PBEsol run on orthorhombic TiNbW2Al12 (Fmmm), Hg_{Al} (next to 8 Al, 1 Nb, 1 Ti and 2 W), 1 out of 24 finished: substitution energy = 0.75 eV
PBEsol run on FePdPb4 (I422), Cu substituting for Fe, 12.5% Cu finished: density of states within about 0.4 eV of the Fermi level = 0.722 states/eV per atom, spin polarisation near the Fermi level = -34.19 %, net spin moment of the cell = 17.91 μB, largest spin moment on one atom = 2.671 μB
r²SCAN run on In2Ga4As3N3 (Cm) finished: density of states within about 0.4 eV of the Fermi level = 0.052 states/eV per atom
PBEsol0 run on Ga3Al2InN6 (P31m) (remark: doubtful: it includes the strain energy of another functional's geometry) finished: energy of mixing from GaAlN2 and GaInN2 in the P3m1 structure = -24.19 meV/atom
PBE+D3(BJ) run on monoclinic ordered BiSbSe1.5Te1.5 (Cm) (remark: doubtful: the gap is so narrow that the bands may be inverted) finished: hole mass (harmonic mean over directions) = 0.096 m_e
PBEsol run on TaNb2WO8 (Cmm2) finished: volume = 11.5 Å³ per atom
PBE+D4 run on trigonal ordered Cd0.125Hg0.125Zn0.75S (P3m1), neutral Va_{S} (site 4 of 8), 48-atom supercell, referenced to the pure elements (remark: doubtful: it includes the strain energy of another functional's geometry) finished: formation energy = 3.89 eV
MACE-MPA-0 (machine-learned potential) run on monoclinic ordered Mg0.25Zn0.75SiO3 (C2) (remark: doubtful: the cell and its end members may not have kept one structure) finished: energy of mixing from MgSiO3 and ZnSiO3 in the C2/c structure = 3.347 meV/atom
PBEsol run on alpha-Pt2Si, (1 0 1)-oriented surface, 16.4-Å-thick slab finished: work function = 5.00 eV; vs expt.: Pt2Si (I4/mmm): work function = 5.6 eV (approximate mid-value of reported values)
PBEsol run on orthorhombic ordered TiGa0.25Al0.75 (Pmmm) finished: density of states within about 0.4 eV of the Fermi level = 0.864 states/eV per atom
PBE run on Al3Ag (Pm-3m), (111) surface, 9.4 Å film finished: mean distance to the nearest neighbour = 2.857 Å, distance between the film's outermost nuclei = 7.410 Å, shortest distance between two atoms = 2.851 Å
optB86b-vdW run on monoclinic NbWS4 (Cm), two-dimensional crystal, 1-layer slab (remark: doubtful: it includes the strain energy of another functional's geometry) finished: formation energy = -1.02 eV per atom
PBE+D3(BJ) run on InAlTe3 (R-3), (0001) surface, 13.0 Å film (remark: doubtful) finished: density of states within about 0.2 eV of the Fermi level = 0.117 states/eV per atom
PBEsol run on tetragonal Li2CaGeO4 (I-42m), (1 0 0)-oriented surface, 10.3-Å-thick slab finished: mean distance to the nearest neighbour = 1.873 Å, distance between the film's outermost nuclei = 9.620 Å, shortest distance between two atoms = 1.742 Å
PET-OMat-S (machine-learned potential) run on hexagonal TiCrN2 (P-6) finished: formation energy = -0.83 eV per atom
RPBE run on tetragonal ZrO2, (1 0 0)-oriented surface, 3.6-Å-thick slab finished: ionization energy = 6.13 eV